Q: What does HSE06 give for Y/V co-substituted Pca2₁ ZrO₂ (Y on 3.12% of cation sites, V on 3.12% of cation sites) (stress-free, one quasi-random Zr30YVO64 cell, single domain, axis 1 the long one and 3 along the polarization as counted from fluorite) (remark: not checked against measurements)?
A: The piezoelectric coefficient e33 is -1.52 C/m2, the piezoelectric coefficient e31 is -2.39 C/m2, the piezoelectric coefficient e32 is -1.86 C/m2, the piezoelectric coefficient e15 is -0.49 C/m2 and the piezoelectric coefficient e24 is 0.64 C/m2.

Q: What does r²SCAN give for zinc- and hafnium-codoped wurtzite GaN, with 8.33% and 8.33% of cation sites occupied, respectively ((0001) film at -2% biaxial strain, one quasi-random Ga40Zn4Hf4N48 cell, single domain) (remark: not checked against measurements)?
A: The piezoelectric coefficient e33 is 0.72 C/m2, the piezoelectric coefficient e31 is -0.64 C/m2, the piezoelectric coefficient e15 is -0.38 C/m2 and the e31,f is -0.86 C/m2.

Q: What does LDA give for polar orthorhombic (Pca21) ZrO2 with Sc on 3.12% of the cation sites and Cl on 1.56% of the anion sites (stress-free, one quasi-random Zr31ScO63Cl cell, single domain, axis 1 the long one and 3 along the polarization as counted from fluorite) (remark: not checked against measurements)?
A: The piezoelectric coefficient e33 is -1.84 C/m2, the piezoelectric coefficient e31 is -1.28 C/m2, the piezoelectric coefficient e32 is -1.76 C/m2, the piezoelectric coefficient e15 is -0.22 C/m2 and the piezoelectric coefficient e24 is 0.74 C/m2.

Q: What does r²SCAN+rVV10 give for Y/Nb co-substituted Pca2₁ HfO₂ (Y on 6.25% of cation sites, Nb on 6.25% of cation sites) ((001) film at -2% biaxial strain, one quasi-random Hf28Y2Nb2O64 cell, single domain, axis 1 the long one and 3 along the polarization as counted from fluorite) (remark: not checked against measurements)?
A: The piezoelectric coefficient e33 is -0.82 C/m2, the piezoelectric coefficient e31 is -0.95 C/m2, the piezoelectric coefficient e32 is -1.52 C/m2, the piezoelectric coefficient e15 is -0.03 C/m2 and the piezoelectric coefficient e24 is 0.84 C/m2.

Task: estimate the PBEsol result for Y,Gd-codoped polar orthorhombic (Pca2_1) HfO₂ with Y on 3.12% and Gd on 3.12% of the cation sites and compensating vacancies on 1.56% of the O sites (stress-free, one quasi-random Hf30YGdO63 cell, single domain, axis 1 the long one and 3 along the polarization as counted from fluorite) (remark: not checked against measurements).
Answer: piezoelectric coefficient e33 -1.31 C/m2, piezoelectric coefficient e31 -1.34 C/m2, piezoelectric coefficient e32 -1.38 C/m2, piezoelectric coefficient e15 -0.20 C/m2 and piezoelectric coefficient e24 0.64 C/m2

Q: What does r²SCAN+rVV10 give for magnesium- and tantalum-codoped wurtzite AlN, with 25% and 12.5% of cation sites occupied, respectively ((0001) film at +2% biaxial strain, one quasi-random Al30Mg12Ta6N48 cell, single domain) (remark: not checked against measurements)?
A: The piezoelectric coefficient e33 is 2.80 C/m2, the piezoelectric coefficient e31 is -0.47 C/m2, the piezoelectric coefficient e15 is -0.13 C/m2 and the e31,f is -2.33 C/m2.

Q: What does HSE06 give for wurtzite Al0.67Sc0.33N with O on 6.25% of the anion sites and compensating vacancies on 2.08% of the cation sites (stress-free, one quasi-random Al31Sc16N45O3 cell, single domain) (remark: not checked against measurements)?
A: The piezoelectric coefficient e33 is 2.36 C/m2, the piezoelectric coefficient e31 is -0.66 C/m2, the piezoelectric coefficient e15 is -0.23 C/m2 and the e31,f is -2.09 C/m2.

Task: estimate the PBEsol result for zirconium-doped wurtzite Al₀.₇₅Sc₀.₂₅N (6.25% of the cation sites) with 2.08% compensating cation vacancies ((0001) film at -1% biaxial strain, one quasi-random Al32Sc12Zr3N48 cell, single domain) (remark: not checked against measurements).
Answer: piezoelectric coefficient e33 2.68 C/m2, piezoelectric coefficient e31 -0.72 C/m2, piezoelectric coefficient e15 -0.29 C/m2 and e31,f -2.36 C/m2